Computed values

amorphous Ga2O3, Ga atom (bonded to 4 O; 3.93 Å from the defect) at an O vacancy with one H 2.6 Å away (charge -1; as H on metal; the missing O was bonded to 4 Ga; the metals nearest to the vacant site are Ga at 1.5 Å, Ga at 1.8 Å, Ga at 2.3 Å, Ga at 2.3 Å and Ga at 3.3 Å) by r²SCAN (remark: not checked against measurements; a learned potential made the glass; metals trap two of the electrons; without the cell's charged background, about 0.2 eV higher per unit of positive charge; with the core hole its sign may differ) => initial-state Ga 1s core-level shift (CLS) from the mean Ga binding energy in the defect-free film 0.00 eV, initial-state gallium 1s core-electron binding energy minus that of the same atom without the defect -0.26 eV
indium gallium oxide (amorphous, 1 In per 5 Ga), Ga atom (bonded to 5 O; 3.85 Å from the defect) at interstitial H (charge -1; as H on metal; nearest metals Ga at 1.6 Å, In at 2.0 Å, In at 3.3 Å, Ga at 3.4 Å and Ga at 3.5 Å) by r²SCAN (remark: not checked against measurements; a learned potential made the glass; usually not the lowest form at this charge; without the cell's charged background, about 0.2 eV higher per unit of positive charge; with the core hole its sign may differ) => initial-state Ga 1s core-level shift (CLS) from the mean Ga binding energy in the defect-free film -0.43 eV, initial-state gallium 1s core-electron binding energy minus that of the same atom without the defect 0.08 eV
gallium zinc oxide (amorphous, 5 Ga per 1 Zn), Ga atom (bonded to 4 O; 2.88 Å from the defect) at an O vacancy holding one H (charge +1; as H on metal; the missing O was bonded to 2 Ga and 1 Zn; nearest metals Ga at 2.0 Å, Ga at 2.0 Å, Zn at 2.6 Å, Ga at 3.1 Å and Ga at 3.3 Å) by r²SCAN (remark: not checked against measurements; a learned potential made the glass; without the cell's charged background, about 0.2 eV higher per unit of positive charge; with the core hole its sign may differ) => initial-state Ga 1s core-level shift (CLS) from the mean Ga binding energy in the defect-free film 0.17 eV, initial-state gallium 1s core-electron binding energy minus that of the same atom without the defect 0.10 eV
In-Ga-Zn oxide (amorphous, 1:4:1 metal atomic ratio), Ga atom (bonded to 4 O; 3.80 Å from the defect) at an O vacancy holding one H (charge +1; as H on metal; the missing O was bonded to 2 Ga and 1 Zn; nearest metals Zn at 1.6 Å, Ga at 1.7 Å, Ga at 3.1 Å, Ga at 3.1 Å and Ga at 3.3 Å) by r²SCAN (remark: not checked against measurements; a learned potential made the glass; without the cell's charged background, about 0.2 eV higher per unit of positive charge; with the core hole its sign may differ) => initial-state Ga 1s core-level shift (CLS) from the mean Ga binding energy in the defect-free film 0.36 eV, initial-state gallium 1s core-electron binding energy minus that of the same atom without the defect -0.10 eV